Calculated properties

α-AlF$_{3}$(01$\bar{1}$2) with one extra AlF$_{3}$ formula unit, ligand transfer F* + AlCl(CH3)2 → CH3* + AlFCl(CH3), which hands CH3 to the added Al atom (originally bonded to 5 F), 1.92 nm² cell by ωB97M-V//r2SCAN+rVV10 (remark: r2SCAN+rVV10 missed its lab check on barriers; a higher saddle may lie on the way; a more strongly bound state lies off this path; the barrier may be largely the molecule's release from another site) → overall barrier including desorption (largest rise from any state to a later one) 2.03 eV
amorphous indium gallium zinc oxide with an atomic ratio of In:Ga:Zn = 1:4:1, O atom (bonded to 1 In, 2 Ga and 1 Zn; 3.84 Å from the defect) at an O vacancy (charge +2; the missing O was bonded to 1 Ga and 2 Zn; nearest metals Ga at 2.2 Å, Zn at 2.4 Å, Zn at 2.6 Å, Ga at 3.2 Å and Ga at 3.5 Å) by r²SCAN (remark: such values missed their lab check; a learned potential made the glass; includes a lasting rearrangement of the glass) → ¹⁷O NMR quadrupolar coupling parameter C_Q 3.02 MHz, EFG tensor asymmetry 0.63
TaB2 (space group P6/mmm), C trapped at a vacancy of B by RPBE on rescaled r2SCAN geometries (remark: not checked against measurements; the real crystal is probably full of vacancies, unlike this ideal one) → common logarithm of the vacancy content per matrix atom that puts half of the C in C–vacancy complexes at 100 °C -29.2, common logarithm of the vacancy content per matrix atom that puts half of the C in C–vacancy complexes at 400 °C -16.3, common logarithm of the vacancy content per matrix atom that puts half of the C in C–vacancy complexes at 800 °C -10.3
Ca,Nb-codoped polar orthorhombic HfO$_{2}$ (Pca2₁) with 3.12% Ca and 6.25% Nb on the cation sites, stress-free, one quasi-random Hf29Nb2CaO64 cell by HSE06 on r2SCAN+rVV10 geometries (remark: not checked against measurements) → theoretical bandgap energy (counting any defect levels) 4.60 eV
Si-Ge bond breaking by H2O in the water-solvated Si(GeH$_{3}$)(OH)$_{2}$-GeH$_{3}$ cluster model of SiGe, 4 further explicit waters, in pure water, associative path by ωB97M-V/SMD//B3LYP-D4 (remark: this method missed its lab check) → E$_{el}$(reactant complex) − E$_{el}$(separated reactants) -50.5 kJ/mol, ΔE‡_el (separated reactants → TS1, Si-O bond formation) -3.6 kJ/mol, electronic energy of INT1 (adduct) relative to the isolated reactants -7.3 kJ/mol, ΔE(TS2, Si–Ge cleavage + H transfer) vs. separated reactants 21.1 kJ/mol, ΔE$_{elec}$ of INT2 (bond broken, new group on the center) vs. separated reactants -7.0 kJ/mol, E$_{elec}$(TS3, H transfer) − ΣE_elec(isolated reactants) -4.9 kJ/mol
MeOH adsorbed on hydroxylated α-Al2O3(1-102), with 4.1 terminal OH and 4.1 bridging OH per nm², coverage 0.82 per nm², intact by r2SCAN+rVV10 (remark: not checked against measurements) → adsorption energy, negative when adsorption is favourable -1.86 eV
Q³ α-cristobalite SiO$_{2}$(101) surface (4.9 SiOH nm⁻²), band of the Ru-C stretch of CH bonded to two C and Ru (mixed with the skeletal bend at C bonded to three C and Ru; skeletal bend at Ru bonded to five C and two O; one mode per cell) at the reacting site after the step O-H* + Ru(EtCp)(dmpd) → O-Ru(dmpd)* + EtCpH (dmpd = 2,4-dimethylpentadienyl), 1.6 nm² cell by GGA-PBEsol (remark: such values missed their lab check in r2SCAN+rVV10; the product may have lower forms) → harmonic frequency 451 cm-1
Co(0001) (clean surface), surface Co atom (bonded to 9 Co, and to 2 C of the adsorbate; 0.2 Å above the adsorbate-free surface's top heavy atom) beside the adsorbed product of the step ZnEt* → Zn* + Et* (earlier: ZnEt2 dissociates at its bond to Et), coverage 1.19 per nm² by PBEsol ΔSCF on r2SCAN+rVV10 geometries (remark: its lab check passed, but had no case like this; its calibration, in a metal, may not carry over; the product may have lower forms; about the mean of a spin-split line) → Co 2p3/2 binding energy (referenced to the Fermi level, calibrated to one measured line) 778.21 eV
CH$_{3}$ on Mo(321) in the presence of preadsorbed acac (1.8 ligands/nm²), 1.67 nm² cell, acac: acetylacetonate by rev-vdW-DF2 (remark: the layer has a lower arrangement that the search missed) → net adsorbate charge (Bader partitioning of the electron density) -0.47 e, adsorbate-induced work function change -0.02 eV, highest harmonic wavenumber of the adsorbate 2988 cm-1
amorphous oxide of In and Zn in the atomic ratio 1:2, O atom (bonded to 2 In and 2 Zn at 1.94 to 2.44 Å), defect-free, quenched sample 6 by LAK on r2SCAN geometries (remark: such values missed their lab check; a learned potential made the glass) → ¹⁷O NMR quadrupolar coupling parameter C_Q 2.65 MHz
amorphous oxide of In and Ga in the atomic ratio 1:1, O atom (bonded to 4 In; to 2 In and 1 Ga without the defect; 3.09 Å from the defect) at an O vacancy holding one H (charge -1; as H on metal; the missing O was bonded to 1 In and 2 Ga; nearest metals Ga at 2.0 Å, Ga at 2.2 Å, In at 2.3 Å, In at 2.8 Å and In at 3.5 Å) by r²SCAN (remark: such values missed their lab check; a learned potential made the glass; metals trap two of the electrons, and in HSE06 such forms are almost never as stable as charge +1; includes a lasting rearrangement of the glass) → ¹⁷O NMR quadrupolar coupling parameter C_Q -2.85 MHz, EFG tensor asymmetry 0.47
ordered Hf$_{0.5}$Zr$_{0.5}$O$_{2}$ (space group No. 7), Ga$_\text{Hf}$-W$_\text{Hf}$ pair, polar orthorhombic phase, Hf and Zr in alternate (001) planes, charge 0, spin 1/2, about C1 symmetry, nucleus: O with 1 W at 2.04 Å, 2 Zr at 2.15 to 2.33 Å and 1 Hf at 2.31 Å, 2.04 Å from the atom with the most spin by r2SCAN on HSE06 geometries → eQV_zz/h at the ¹⁷O nucleus -2.05 MHz, N↑ − N↓ in the atom's Voronoi cell 0.041 electrons
amorphous indium gallium zinc oxide with an atomic ratio of In:Ga:Zn = 10:1:1, In atom (with a share of the trapped electrons; neighbours O at 2.16, 2.18 and 2.19 Å; nearest metal In at 3.20 Å; 1.82 Å from the defect) at an O vacancy (charge 0; the missing O was bonded to 4 In; nearest metals In at 1.8 Å, In at 2.0 Å, In at 2.4 Å, In at 2.7 Å and In at 3.9 Å) by r²SCAN (remark: a learned potential made the glass) → change in atomic-sphere s occupancy Δn$_{s}$ (same atom, with the defect minus without) 0.17
zincblende Al$_{0.67}$Sc$_{0.33}$N with 2.08% of the cations replaced by Si and 2.08% of the anions by C, stress-free, one quasi-random Al31Sc16SiCN47 cell by GGA-PBEsol (remark: not checked against measurements) → a 4.532 angstrom
amorphous indium gallium zinc oxide with an atomic ratio of In:Ga:Zn = 2:1:3, In atom (bonded to 5 O; 3.74 Å from the defect) at interstitial H (charge +1; as a hydroxyl; nearest metals Zn at 2.2 Å, Zn at 2.4 Å, Zn at 2.4 Å, Zn at 2.5 Å and Zn at 3.2 Å) by r²SCAN (remark: such values missed their lab check, which had only other elements; a learned potential made the glass; includes a lasting rearrangement of the glass) → ¹¹⁵In quadrupolar coupling constant C_Q 213 MHz, EFG tensor asymmetry 0.45
reaction Ru(hfac)2(CO)2* → Ru(CF3C(O)CC(CF3)O)(hfac)(CO)2* + H* on Ru(0001) precovered with 5.0 H per nm², 1.59 nm² cell, hfac: hexafluoroacetylacetonate by r2SCAN+rVV10//rev-vdW-DF2 (remark: the same calculation in rev-vdW-DF2 missed its lab check on clean surfaces' barriers; the search may have missed a lower arrangement of the layer; any barrier to entering the layer is left out) → transition-state energy referenced to the vapour-phase reactant -3.25 eV